DFT results

hexagonal cadmium monoxide (CdO) in No. 194 by r2SCAN+rVV10 -> shear modulus 23.1 GPa, Young's modulus 65.2 GPa
orthorhombic WCoSi in No. 63 by r2SCAN meta-GGA -> shear modulus 186 GPa, Young's modulus 464 GPa